phosphorus on the aluminum sublattice at the (113)[1-10] symmetric tilt CSL boundary (Σ = 11) in the L1_2 phase of Al3Sc, one solute atom per 1.11 nm² / PBEsol (remark: not checked against measurements) / segregation energy at the most stable site, relative to a substitutional site in bulk Al3Sc (negative = favorable segregation) -0.63 eV